First-principles data

rev-vdW-DF2 predicts that the reaction of adsorbed cyclo[C(CC)CHCHC(CH₂)CHCH] with adsorbed O to adsorbed cyclo[C(CC)CHCHC(CH)CHCH] and OH on Ru(0001) (remark: not checked against measurements) has a reaction energy (each species adsorbed separately) of 0.73 eV.
rev-vdW-DF2 gives the reaction Mo(N(CH3)2)* → Mo(CH3NCH2)* + H* on Si-terminated Mo5Si3(110) (remark: this method puts whole depositions too far uphill) a reaction energy (each species adsorbed separately) of 0.07 eV.
r²SCAN+rVV10 gives the reaction MoOCl4 → MoOCl3* + Cl* at a full inhibitor layer of butanethiol (bound by BuSH → C4H9S* + ½ H2; 5.6 per nm²) on clean TiN (100) facet (A = 1.78 nm² per cell) (remark: not checked against measurements; other bonds change too; the inhibitors move aside, over an unknown barrier; the reference layer relaxed to a lower form) a reaction energy (from the separated reactants to the adsorbed products) of -0.17 eV.
rev-vdW-DF2//r²SCAN+rVV10 gives the reaction [C6H6N]* + MoOF4 → F* + [C6H6N]MoOF3 at a full inhibitor layer of aniline (bound by aniline + OH* → C6H6N* + H2O; 4.5 per nm²), less one molecule per cell, on amorphous Al₂O₃ film surface with an areal OH density of 7.2/nm² (A = 1.11 nm² per cell) (remark: not checked against measurements; one patch of a glass that a learned potential made; the slab has a lower form) a reaction energy (from the separated reactants to the separated products) of -0.29 eV.
rev-vdW-DF2 gives SiH₂OC(CH₃)(CHC(CH₃)(O))* → acac* + SiH₂* on Co(0001) (acac: acetylacetonate) (remark: not checked against measurements) a reaction energy (each species adsorbed separately) of 0.24 eV.
RPBE//rev-vdW-DF2 predicts that CH₃NH₂* → CH₃NH* + H* on the Si/Ti-terminated C54-TiSi₂(131) surface (lattice parameters a < b < c) (remark: not checked against measurements) has a reaction energy (each species adsorbed separately) of 0.32 eV.
PBE0-D3(BJ) on r²SCAN+rVV10 geometries predicts that the reaction Si-F + HF → Si-F + HF of one molecule with one Si-F bond in F-doped silicon oxide (SiOF) with 7 at.% F (amorphous Si₃₆F₈O₆₈ model) (at one typical bond of length 1.58 Å, where the Si under attack is bound to F at 1.58 Å and three O at 1.60, 1.61 and 1.61 Å, and the departing F to 1 Si) (remark: the same calculation in r2SCAN+rVV10 missed its lab check on reaction energies; the glass is a bond-switching model; an exchange, so it measures only a rearrangement of the glass) has a reaction energy (from the free gas and the empty glass, with the by-product removed to the gas, negative if favourable) of 0.00 eV.
optB88-vdW//rev-vdW-DF2 predicts that the reaction tmeda* → CH3N(CH3)CH2CHN(CH3)CH3* + H* on Al/Co-terminated CoAl(110) (tmeda: tetramethylethylenediamine) (remark: not checked against measurements) has a reaction energy (each species adsorbed separately) of -0.39 eV.
rev-vdW-DF2//r²SCAN+rVV10 predicts that the reaction Ru(tmm)(CO)3 → Ru(tmm)(CO)2* + CO (Ru(tmm)(CO)3 = tricarbonyl(trimethylenemethane)ruthenium) at a full inhibitor layer of 1,3-dimethylimidazol-2-ylidene (bound by IMe + H* → C5H9N2*; 0.7 per nm²) on methylated a-SiO₂ slab modeling SiOCH, bearing 2.8 Si-CH₃ groups and 1.4 OH groups per nm² (A = 1.45 nm² per cell) (remark: not checked against measurements; one patch of a glass that a learned potential made; the slab may have a lower form) has a reaction energy (from the separated reactants to the adsorbed products) of 0.85 eV and a reaction energy (from the separated reactants to the separated products) of 1.03 eV.
RPBE//rev-vdW-DF2 gives the dissociation of adsorbed C₂H₅ into adsorbed CH₃ and adsorbed CH₂ on the Ru/Si-terminated (110) surface of CsCl-type RuSi (remark: not checked against measurements) a reaction energy (each species adsorbed separately) of 1.06 eV.
RPBE//rev-vdW-DF2 gives the reaction Mo(Cp)* → Mo(cyclo[CCHCHCHCH])* + H* on Si-terminated tetragonal MoSi2(112) (remark: this method puts whole depositions too far uphill) a reaction energy (each species adsorbed separately) of 0.18 eV.
rev-vdW-DF2 gives H atom transfer from adsorbed SiH₃N(CH₃)₂ to the Si-terminated (112) surface of tetragonal WSi₂, leaving SiH₂N(CH₃)₂* (remark: not checked against measurements) a reaction energy (each species adsorbed separately) of -1.08 eV.